{"formula": "VRh", "sg": "No. 123", "case": "[110], [001] shear strain component = +3.38%", "xc": "DFT (LDA)", "mean density of states in a window of roughly ±0.2 eV centred on EF [states/eV per atom]": 1.061, "average Fermi velocity [10⁵ m/s]": 4.520, "energy difference ΔE with respect to the unstrained lattice [meV per atom]": 6.558, "shear stress σs [GPa]": 4.795}